| Compound | Symmetry | Case | expt. | Theory | Remark | Result |
|---|---|---|---|---|---|---|
| Bi3SnS6 | Cmc21 | (130) surface | - | r2SCAN+rVV10 | - | work function Φ 5.02 eV |
| Cd1 F7 Hf1 Tl1 | Cmcm | - | - | r²SCAN | - | high-frequency dielectric constant ε∞ (r2SCAN) 2.55 |
| Ag2 Ba1 Zn3 | Cmcm | - | - | r²SCAN | - | G 17 GPa; modulus of elasticity 46 GPa |
| Ba12 Ga3 O4 | Im-3 | - | - | r2SCAN+rVV10 | - | calculated density 5.03 g cm⁻³; E_hull (compound itself excluded from the hull) 23 meV atom⁻¹; cohesion energy 3.83 eV atom⁻¹; density of states at the Fermi level 0.44 per eV per atom |
| Mg4TiN4 | Cmcm | - | - | r²SCAN | - | magnetization M 0.00 μB per atom |
| Gd2 Mn2 O7 | Fd-3m | - | - | r²SCAN | - | G 115 GPa; modulus of elasticity 290 GPa |
| In5 S7 | C2/m | - | - | r²SCAN | - | computed E_gap 0.00 eV |
| L12 Ni3Ga | - | - | band gap = 0 eV (Cu3Au type, a metal, no gap) | r²SCAN | - | computed E_gap 0.00 eV |
| Sc4As3Se | Cmmm | - | - | GGA-PBEsol | - | magnetization M 0.00 μB per atom |
| O6 Sc1 V2 | Cm | - | - | r2SCAN+U | the magnetic order is undecided | magnetization M 0.11 μB per atom |
| Cd2 In1 Li1 S4 | Cm | (11-2) facet | - | r²SCAN | - | surface formation energy 0.46 J/m2 |
| Hf6 N8 Sc1 | Fm-3m | - | - | r²SCAN | - | volume 12.0 Å³/atom |
| Cd2Si2As3P | C2 | - | - | r2SCAN+rVV10 | - | formation energy from the elements -0.21 eV atom⁻¹ |
| Cd7 S8 Se8 Sn1 Zn8 | P1 | - | - | r²SCAN | - | calculated density 4.97 g cm⁻³; E_hull (compound itself excluded from the hull) 114 meV atom⁻¹; cohesion energy 2.81 eV atom⁻¹ |
| Al1 N1 O2 Zn2 | Cmc21 | - | - | an optimally tuned hybrid with spin-orbit coupling | - | computed E_gap 4.11 eV |
| As2 Co1 Mg1 O7 | P1 | - | - | r2SCAN+U | - | formation energy from the elements -1.78 eV atom⁻¹ |
| Al1 Fe3 Y2 | R-3m | - | - | r²SCAN | - | calculated density 5.89 g cm⁻³; E_hull (compound itself excluded from the hull) 55 meV atom⁻¹; cohesion energy 4.42 eV atom⁻¹; density of states at the Fermi level 0.69 per eV per atom |
| O7 Sc2 Ti2 | C2/m | scandium-site strontium | - | the study of a defect (r2SCAN, against HSE06's band edges, with one trapped carrier's self-interaction removed) | - | defect formation energy at mid-gap under the most favorable growth conditions 1.33 eV; mid-gap defect formation energy minimised over sites and allowed chemical potentials 1.33 eV |
| Al6 Fe5 | Immm | - | - | r²SCAN | - | rms Fermi velocity 2.54 10⁵ m/s; plasma frequency ωp along a 2.84 eV; plasma frequency along the b axis 1.61 eV; plasma frequency ωp along c 1.95 eV |
| Mn2 Ni1 Se4 | Fd-3m | - | - | r²SCAN | - | magnetization M 0.86 μB per atom |
| Cd1 Cu2 Ge1 S2 Te2 | C2 | - | - | HSE06 with spin-orbit coupling where it matters, at 300 K | - | m*_DOS,h (HSE06) 0.47 m_0 |
| LaRhSn | P-62m | - | - | r²SCAN | - | volume 23.0 Å³/atom |
| Ba2 Nb2 O7 | Cmcm | - | - | r²SCAN | - | depth of the in-gap state of the self-trapped hole 2.35 eV; EST (hole) 0.69 eV |
| Rb3PS4 | Pnma | - | - | r2SCAN+rVV10 | - | volume 29.1 Å³/atom |